DFT results

compound & symmetry & case & functional & result \\
\hline
ZnO & - & vanadium incorporated on the Zn sublattice, charge +2, spin 1/2, about Cs symmetry, nucleus: Zn with 4 O at 1.93 to 2.11 Å, 3.27 Å from the atom with the most spin, mean of 2 alike & HSE06 hybrid DFT & ⁶⁷Zn electric quadrupole coupling e²qQ/h 25.9 MHz; η 0.16; Voronoi spin population of the atom 0.002 electrons; PAW-sphere s spin population of the atom 0.001 electrons; p-orbital spin population in the atom's PAW sphere 0.001 electrons \\
InGaZnO4 & P2/m & F on O's site next to N on O's site, Ga and Zn ordered in rows, charge +1, spin 1/2, on the O site with 2 Ga and 2 Zn at a mean 2.03 Å and the O site with 3 In and 1 Zn at a mean 2.12 Å, about Cs symmetry, nucleus: Zn with 3 O at 1.94 to 2.15 Å, 1 N at 1.95 Å and 1 F at 2.20 Å, 1.95 Å from the atom with the most spin & HSE06 hybrid DFT & ⁶⁷Zn electric quadrupole coupling e²qQ/h 29.2 MHz; η 0.56; Voronoi spin population of the atom 0.005 electrons; PAW-sphere s spin population of the atom -0.007 electrons; p-orbital spin population in the atom's PAW sphere -0.004 electrons; d-orbital spin population in the atom's PAW sphere 0.012 electrons \\